DFT results

DFT (r2SCAN) predicts that BaGd2F8 (C2/m) has a formation enthalpy of -4.37 eV/atom.

DFT-PBE gives FeRhAs (Pnma, no. 62) a formation enthalpy of -0.22 eV/atom.